First-principles data

EtI adsorbed on amorphous Al2O3 with 7.2 OH per nm² (coverage 0.90 per nm², intact) was studied in r2SCAN+rVV10 (remark: one small patch, and a learned potential made the glass; the surface is metastable, as it has a lower form), where its Bader net charge on the adsorbed molecule or its fragments equals 0.03 e and its vacuum level shift upon adsorption equals -0.19 eV.
Within r2SCAN+rVV10, SiMe3Cl adsorbed on fluorinated anatase TiO2(101), with 5.2 terminal F and 5.2 bridging F per nm² (coverage 0.86 per nm², intact) is found to have a Bader net charge on the adsorbed molecule or its fragments of 0.04 e and a vacuum level shift upon adsorption of -0.46 eV.
Rh(C2H4)2Cp adsorbed on Rh(111) precovered with 5.1 H per nm² (1.57 nm² cell) was studied in rev-vdW-DF2, where its net adsorbate charge (Bader partitioning of the electron density) equals 0.15 e, its adsorption-induced work function change equals -1.31 eV and its ω_max of the adsorbate (harmonic) equals 3112 cm⁻¹.
CH2C(O)O adsorbed on the Mo (111) facet was studied in rev-vdW-DF2, where its net adsorbate charge (Bader partitioning of the electron density) equals -1.26 e, its Δφ on adsorption at 1.2 nm² per adsorbate equals 0.19 eV and its ω_max of the adsorbate (harmonic) equals 2974 cm⁻¹.